[LAK] cubic YLuF6 (space group Fm-3m), neutral F monovacancy, 32-atom cell, μ_i = μ_i(pure element) (remark: doubtful: it includes the strain energy of another functional's geometry): formation energy = 7.14 eV
[DFT-HSE06] tetragonal AuGaTe2 (space group I-42d), neutral Au monovacancy, 32-atom cell, μ_i = μ_i(pure element) (remark: doubtful: it includes the strain energy of another functional's geometry): formation energy = 0.44 eV
[DFT-HSE06] Ru2Ni5Ge2Si2 (space group P3m1), neutral Ru-on-Si antisite (11-fold site), 33-atom cell, from the pure elements (remark: doubtful: it includes the strain energy of another functional's geometry): formation energy = 3.48 eV
[DFT-HSE06] orthorhombic Ga3PAs2 (space group C222), neutral As monovacancy (site 1 of 3), 24-atom cell, μ_i = μ_i(pure element) (remark: doubtful: it includes the strain energy of another functional's geometry): formation energy = 3.59 eV